* AgRu2P4O14 (P-1, no. 2): r2SCAN elastic constant (C44) 53.6 GPa, elastic constant (C55) 61.1 GPa, elastic constant (C66) 32.1 GPa, elastic constant (C14) 12.5 GPa, elastic constant (C15) 19.5 GPa, elastic constant (C16) -15.2 GPa
* Ag2GeTe2Se (Cmc2_1, no. 36): r2SCAN+rVV10 elastic constant (C11) 63.8 GPa, elastic constant (C12) 41.9 GPa, elastic constant (C13) 36.6 GPa, elastic constant (C22) 68.0 GPa, elastic constant (C23) 34.5 GPa, elastic constant (C33) 75.5 GPa
* Hf-Zr-Ni compound HfZr2Ni9 (P4/mmm, no. 123): r2SCAN elastic constant (C11) 280 GPa, elastic constant (C12) 145 GPa, elastic constant (C13) 145 GPa, elastic constant (C33) 279 GPa, elastic constant (C44) 88.1 GPa, elastic constant (C66) 88.4 GPa
* BaMn2O9P2 (C2, no. 5): r2SCAN+U elastic constant (C44) 28.3 GPa, elastic constant (C55) 39.9 GPa, elastic constant (C66) 46.7 GPa, elastic constant (C15) -11.8 GPa, elastic constant (C25) 5.1 GPa, elastic constant (C35) -10.2 GPa
* Ag6Si2O7 (C2/m): r2SCAN (remark: elastically unstable) elastic constant (C44) -5.7 GPa, elastic constant (C55) 18.3 GPa, elastic constant (C66) -2.3 GPa, elastic constant (C15) 15.6 GPa, elastic constant (C25) 2.8 GPa, elastic constant (C35) -0.1 GPa
* MgP2 (P43212): r2SCAN elastic constant (C11) 81.3 GPa, elastic constant (C12) 48.1 GPa, elastic constant (C13) 42.9 GPa, elastic constant (C33) 93.6 GPa, elastic constant (C44) 24.8 GPa, elastic constant (C66) 37.3 GPa
* Y6MgSn2S14 (P3): r2SCAN elastic constant (C11) 109 GPa, elastic constant (C12) 40.0 GPa, elastic constant (C13) 47.7 GPa, elastic constant (C33) 87.5 GPa, elastic constant (C44) 36.2 GPa, elastic constant (C14) 2.9 GPa
* GeIrS (P21/c): r2SCAN elastic constant (C11) 276 GPa, elastic constant (C12) 79.2 GPa, elastic constant (C13) 87.6 GPa, elastic constant (C22) 352 GPa, elastic constant (C23) 84.7 GPa, elastic constant (C33) 296 GPa
* yttrium palladium germanide (Y3Pd2Ge4) (C2/m, no. 12): r2SCAN elastic constant (C11) 144 GPa, elastic constant (C12) 98.7 GPa, elastic constant (C13) 59.1 GPa, elastic constant (C22) 171 GPa, elastic constant (C23) 47.6 GPa, elastic constant (C33) 204 GPa
* lithium copper oxide (LiCu2O2) (Pnma, no. 62): r2SCAN elastic constant (C11) 186 GPa, elastic constant (C12) 48.3 GPa, elastic constant (C13) 54.5 GPa, elastic constant (C22) 242 GPa, elastic constant (C23) 56.0 GPa, elastic constant (C33) 169 GPa
* zirconium tantalum nitride (ZrTaN3) (Pnma, no. 62): r2SCAN elastic constant (C11) 409 GPa, elastic constant (C12) 165 GPa, elastic constant (C13) 192 GPa, elastic constant (C22) 628 GPa, elastic constant (C23) 157 GPa, elastic constant (C33) 363 GPa
* Mg5SeS4 (I4/mmm, no. 139): r2SCAN elastic constant (C11) 151 GPa, elastic constant (C12) 35.8 GPa, elastic constant (C13) 42.3 GPa, elastic constant (C33) 145 GPa, elastic constant (C44) 57.2 GPa, elastic constant (C66) 50.9 GPa